Calculated properties

At the PBEsol+DMFT level, tetragonal PdZnF4 (I-4, #82) (remark: doubtful: the run may have ended in a false, metastable or unconverged electronic or spin state) shows a highest long-lived on-site d-electron moment in the paramagnetic (PM) phase of 1.841 μ_B and a maximum equal-time d-shell moment of 1.882 μ_B.